With DFT (PBEsol), we obtain for Pa3Sb4 (I-43d) a net moment of 0.0 μB per atom.
With r2SCAN+U, we obtain for CaNiO6Tc2 (R3) a net moment of 0.2 μB per atom.
With r2SCAN+rVV10, we obtain for AuBiRb (Imma) a net moment of 0.0 μB per atom.
Calculations on LuSeF (Pnma) with r2SCAN+rVV10 yield a net moment of 0.0 μB per atom.
With r2SCANh, we obtain for Cl4NaY (I4_1/a) a net moment of 0.0 μB per atom.
Calculations on Sc(ClO4)(SO4) (Fmm2) with PBE0 yield a net moment of 0.0 μB per atom.
With vdW-DF-cx, we obtain for beta-F2Sn (P2_12_12_1) a net moment of 0.0 μB per atom.
With r2SCAN meta-GGA, we obtain for Mn2NiCu2 (I4/mmm) a net moment of 1.8 μB per atom.
Calculations on NiO4Te (Pnc2) with r2SCAN+U yield a net moment of 0.0 μB per atom.
With r2SCAN meta-GGA, we obtain for Au2CsSb (I4_1/amd) a net moment of 0.0 μB per atom.
Calculations on Pb2Pt (I4/mcm) with r2SCAN meta-GGA yield a net moment of 0.0 μB per atom.
With r2SCAN meta-GGA, we obtain for MnAsO4·H2O (C2/c) a net moment of 0.0 μB per atom.
Calculations on BrCoI (I2_12_12_1) with r2SCAN+U+rVV10 yield a net moment of 0.0 μB per atom.
With DFT (PBE), we obtain for AlCsO4Ti (F-43m) a net moment of 0.0 μB per atom.
Calculations on LuAgMo2O8 (I-4) with r2SCANh yield a net moment of 0.0 μB per atom.
Calculations on Cu5F14 (P-1) with r2SCAN meta-GGA yield a net moment of 0.5 μB per atom.
With HSEsol, we obtain for KLaS4Si (P2_1) a net moment of 0.0 μB per atom.
With DFT (PBE), we obtain for MgV2H6 (R-3m) a net moment of 0.0 μB per atom.
Calculations on CaCuSF (P4/nmm) with r2SCAN meta-GGA yield a net moment of 0.0 μB per atom.
Calculations on Al3Fe (P6_3/mmc) with r2SCAN meta-GGA yield a net moment of 0.0 μB per atom.
Calculations on K3AlF6 (I4/m) with r2SCAN0 yield a net moment of 0.0 μB per atom.
Calculations on BeKPt2 (R-3m) with r2SCAN+rVV10 yield a net moment of 0.0 μB per atom.
With r2SCAN meta-GGA, we obtain for CNTaU (Pnma) a net moment of 0.0 μB per atom.
Calculations on KCu2F5 (Cmmm) with r2SCAN meta-GGA yield a net moment of 0.0 μB per atom.